ZnIn2Ga9 in P4/mmm | r2SCAN | mean Bader basin volume (Zn): 14.9 Å³ | mean Bader basin volume (In): 24.1 Å³ | mean Bader basin volume (Ga): 18.9 Å³
Mg14CrZn in No. 38 | r2SCAN | mean Bader basin volume (Mg): 13.1 Å³ | mean Bader basin volume (Cr): 51.3 Å³ | mean Bader basin volume (Zn): 37.3 Å³
Zr5In2Ge2 in No. 64 | r2SCAN | mean Bader basin volume (Zr): 17.0 Å³ | mean Bader basin volume (In): 30.6 Å³ | mean Bader basin volume (Ge): 23.4 Å³
CaRh2GaSi in No. 129 | r2SCAN | mean Bader basin volume (Ca): 12.9 Å³ | mean Bader basin volume (Rh): 21.9 Å³ | mean Bader basin volume (Ga): 15.5 Å³ | mean Bader basin volume (Si): 13.5 Å³
CsPdNpSe3 in No. 63 | r2SCAN+rVV10 | mean Bader basin volume (Cs): 36.0 Å³ | mean Bader basin volume (Pd): 20.4 Å³ | mean Bader basin volume (Np): 19.8 Å³ | mean Bader basin volume (Se): 31.9 Å³
SrSnGe in No. 194 | r2SCAN | mean Bader basin volume (Sr): 21.7 Å³ | mean Bader basin volume (Sn): 35.7 Å³ | mean Bader basin volume (Ge): 30.9 Å³
Th2Mn2Ge2C in No. 12 | r2SCAN | mean Bader basin volume (Th): 22.5 Å³ | mean Bader basin volume (Mn): 13.1 Å³ | mean Bader basin volume (Ge): 23.7 Å³ | mean Bader basin volume (C): 14.2 Å³
La2Mn2O3Se2 in No. 139 | r2SCAN | mean Bader basin volume (La): 19.7 Å³ | mean Bader basin volume (Mn): 11.1 Å³ | mean Bader basin volume (O): 13.3 Å³ | mean Bader basin volume (Se): 30.1 Å³
Mn4O7 in No. 2 | r2SCAN+U | mean Bader basin volume (Mn): 7.3 Å³ | mean Bader basin volume (O): 11.5 Å³
SrRh2Zn9 in No. 141 | r2SCAN | mean Bader basin volume (Sr): 18.5 Å³ | mean Bader basin volume (Rh): 19.5 Å³ | mean Bader basin volume (Zn): 14.9 Å³
TiNi2P2 in P-3m1 | r2SCAN | mean Bader basin volume (Ti): 9.7 Å³ | mean Bader basin volume (Ni): 11.3 Å³ | mean Bader basin volume (P): 16.9 Å³
Tl2PbCl8 in C2/m | r2SCAN+rVV10 | mean Bader basin volume (Tl): 20.5 Å³ | mean Bader basin volume (Pb): 24.5 Å³ | mean Bader basin volume (Cl): 30.2 Å³
Rb4OICl in No. 63 | r2SCAN+rVV10 | mean Bader basin volume (Rb): 29.3 Å³ | mean Bader basin volume (O): 19.6 Å³ | mean Bader basin volume (I): 59.6 Å³ | mean Bader basin volume (Cl): 45.0 Å³
CaLa2O4 in No. 227 | r2SCAN | mean Bader basin volume (Ca): 15.5 Å³ | mean Bader basin volume (La): 18.9 Å³ | mean Bader basin volume (O): 19.3 Å³
Na2Au2Si in No. 15 | r2SCAN | mean Bader basin volume (Na): 9.8 Å³ | mean Bader basin volume (Au): 32.0 Å³ | mean Bader basin volume (Si): 23.3 Å³
Ba3TiAs3 in No. 64 | r2SCAN+rVV10 | mean Bader basin volume (Ba): 30.5 Å³ | mean Bader basin volume (Ti): 12.1 Å³ | mean Bader basin volume (As): 41.9 Å³
Hf2Pt3 in No. 63 | r2SCAN | mean Bader basin volume (Hf): 12.3 Å³ | mean Bader basin volume (Pt): 21.1 Å³
Ti4Mn3Rh in No. 47 | r2SCAN | mean Bader basin volume (Ti): 10.0 Å³ | mean Bader basin volume (Mn): 16.4 Å³ | mean Bader basin volume (Rh): 20.5 Å³
Mg3Ag2 in No. 139 | r2SCAN | mean Bader basin volume (Mg): 8.1 Å³ | mean Bader basin volume (Ag): 34.9 Å³
Sc8Sn in I4/mmm | r2SCAN | mean Bader basin volume (Sc): 20.8 Å³ | mean Bader basin volume (Sn): 40.9 Å³
Ru2Ir in Pnma | r2SCAN | mean Bader basin volume (Ru): 13.0 Å³ | mean Bader basin volume (Ir): 15.1 Å³
CsAg2I3 in No. 62 | r2SCAN+rVV10 | mean Bader basin volume (Cs): 40.6 Å³ | mean Bader basin volume (Ag): 22.9 Å³ | mean Bader basin volume (I): 47.7 Å³
C10H9ClCuN2O5 in No. 12 | r2SCAN+rVV10 | mean Bader basin volume (N): 12.9 Å³ | mean Bader basin volume (H): 5.6 Å³ | mean Bader basin volume (Cu): 10.7 Å³ | mean Bader basin volume (C): 10.1 Å³ | mean Bader basin volume (O): 16.5 Å³ | mean Bader basin volume (Cl): 5.5 Å³
BaMg2Au4Al in R-3m | r2SCAN | mean Bader basin volume (Ba): 28.8 Å³ | mean Bader basin volume (Mg): 6.4 Å³ | mean Bader basin volume (Au): 31.4 Å³ | mean Bader basin volume (Al): 7.6 Å³